r2SCAN gives an O atom (bonded to 2 In and 1 Ga; 1.43 Å from the defect) at interstitial H (charge +1; as a hydroxyl; nearest metals Ga at 2.3 Å, In at 2.7 Å, In at 2.8 Å, Ga at 2.8 Å and In at 3.0 Å) in a-InGaZnO$_4$ (remark: not checked against measurements; a learned potential made the glass; without the cell's charged background, about 0.2 eV higher per unit of positive charge; with the core hole its sign may differ) an initial-state O 1s core-level binding energy shift relative to the O average in the defect-free film of 0.32 eV and an initial-state O 1s core-level binding energy shift relative to the same atom in the defect-free structure of 0.52 eV.